We ran r2SCAN on a single H substituting for one O in amorphous Ga–Zn oxide of composition Ga:Zn = 1:2 (Ga–H configuration (1.55 Å), 2.65 Å between H and the closest O, charge state q = 0) (remark: a learned potential made the glass) and found that its Bader charge of H is -0.39 e.
We ran r2SCAN on interstitial H diffusion in Al [#225] (highest-energy TS for 3D migration, H neighbors: 3 Al) and found that its Bader charge on H is -1.14 e and its H Bader volume is 7.8 Å^3.
When brittle cleavage on a (101̄0) plane containing an interstitial hydrogen layer in Al1 N1 [#186] (wurtzite (B4), planar density of H: 1.62 at./nm² (1 per 4 planar primitive cells), electrically neutral cell, cut through the 1.79 Å interlayer gap, termination: Al and N on both sides, H in the crystal, pre-cleavage) is calculated with r2SCAN, the Bader charge on H is -0.27 e, the shortest hydrogen-aluminum distance is 1.943 Å, the local magnetic moment on H is 0.30 μB and the dilation normal to the plane of the sheet is 0.02 Å.
When a single H substituting for one O in amorphous In–Ga oxide of composition In:Ga = 1:1 (q = 0, H–In = 1.77 and 1.91 Å, nearest O at 2.34 Å from H) is calculated with r2SCAN (remark: a learned potential made the glass), the Bader charge of H is -0.43 e.
We ran r2SCAN on an O vacancy filled by one H in amorphous In-Ga-Zn oxide, In:Ga:Zn atomic ratio 1:1:4 (net charge 0, bond lengths: H-Zn 1.71/1.75 Å, H-In 2.30 Å, closest H-O contact: 2.82 Å) (remark: a learned potential made the glass) and found that its Bader charge of H is -0.46 e.
We ran r²SCAN (VASP) on an interstitial hydrogen atom at a (110)-oriented antiphase boundary in As1 Ga1 [#216] (translated along the interface relative to the ideal geometry, total charge +1) and found that its Bader charge on H at the most stable fault site is -0.4 e, its closest hydrogen–gallium contact at the energetically preferred site inside the fault is 1.657 Å, its QTAIM charge of H at a site remote from the fault is -0.3 e and its shortest H–As bond length far from the fault is 1.539 Å.
We ran r2SCAN on H bound to the C vacancy in C1 N1 Ti2 [#141] (H-Ti coordination number 6, one N leaves its site to form the antisite N_C) and found that its Bader charge on H is -0.74 e and its H Bader volume is 7.5 Å^3.
We ran r2SCAN on interstitial H at the inversion domain boundary of the type IDB* on (10-10) in InN [P63mc] (charge +1) and found that its Bader charge on H at the most stable fault site is 0.27 e, its shortest interatomic distance from H at its lowest-energy position in the fault is 1.022 Å, its QTAIM charge of H at a site remote from the fault is 0.24 e and its H nearest-neighbour distance far from the fault plane is 1.017 Å.